DFT results

## CaPd2Sn [R-3m, No. 166]
HSE06 hybrid DFT results
density of states N(E) averaged over approximately E_F ± 0.2 eV: 0.423 states/eV per atom
average Fermi velocity: 8.119 10⁵ m/s
Voigt–Reuss–Hill shear modulus: 30.42 GPa
Young's modulus (Voigt–Reuss–Hill average): 76.42 GPa
c11: 157.4 GPa
c12: 71.92 GPa

## CdLa2N2 [I4/mmm, No. 139]
SOGGA results
density of states N(E) averaged over approximately E_F ± 0.2 eV: 0.276 states/eV per atom

## La2RuAgC [P4/mmm, No. 123]
HSE06 hybrid DFT results
density of states N(E) averaged over approximately E_F ± 0.2 eV: 0.406 states/eV per atom

## Ir3NiSi2 [P-4m2]
r2SCAN meta-GGA results
density of states N(E) averaged over approximately E_F ± 0.2 eV: 0.535 states/eV per atom
intraband plasma frequency ω_p (isotropic average): 7.004 eV
in-plane Drude plasma frequency: 7.176 eV
c-axis unscreened plasma energy: 6.648 eV
(ρλ)_avg over directions: 7.856 10⁻¹⁶ Ω m²
in-plane ρλ product: 7.491 10⁻¹⁶ Ω m²

## FeB [P-6m2, No. 187], biaxially strained by +2.25% in the (11-20) plane, cell otherwise fixed
DFT-LDA results
density of states N(E) averaged over approximately E_F ± 0.2 eV: 0.463 states/eV per atom
average Fermi velocity: 3.486 10⁵ m/s
energy relative to the unstrained structure: 19.27 meV per atom
mean in-plane stress σ_∥ (positive = tensile): 16.90 GPa

## Hf3In [Pm-3n], at 6 GPa
r2SCAN+SOC results
density of states N(E) averaged over approximately E_F ± 0.2 eV: 0.765 states/eV per atom

## Au5SiSb [P4/mmm, No. 123]
r2SCAN meta-GGA results
density of states N(E) averaged over approximately E_F ± 0.2 eV: 0.247 states/eV per atom

## Cs2BaPtO4 [I-4m2, No. 119]
r2SCAN meta-GGA results
density of states N(E) averaged over approximately E_F ± 0.2 eV: 1.318 states/eV per atom

## CoPdNi2 [R3m, No. 160], +1.2% equibiaxial strain in (0001)
r2SCAN meta-GGA results
density of states N(E) averaged over approximately E_F ± 0.2 eV: 1.051 states/eV per atom
average Fermi velocity: 3.207 10⁵ m/s
electron spin polarization in an energy window around E_F: -70.04 %
maximum local spin moment: 2.067 μ_B
energy relative to the unstrained structure: 4.307 meV per atom
mean in-plane stress σ_∥ (positive = tensile): 4.550 GPa

## ordered LuZnAl2Si0.5Ge0.5 [Amm2, No. 38], at the lattice parameters of La2Zn2Al4SiGe
r2SCAN meta-GGA results
density of states N(E) averaged over approximately E_F ± 0.2 eV: 0.499 states/eV per atom

## Ti4VPd3 [P4/mmm, No. 123]
DFT (PBEsol) results
density of states N(E) averaged over approximately E_F ± 0.2 eV: 1.164 states/eV per atom
Voigt–Reuss–Hill shear modulus: 41.65 GPa
Young's modulus (Voigt–Reuss–Hill average): 115.3 GPa
c11: 207.7 GPa
c12: 127.8 GPa
c13: 161.3 GPa

## Mn2N [P63/mmc], at 6 GPa
WC results
density of states N(E) averaged over approximately E_F ± 0.2 eV: 0.830 states/eV per atom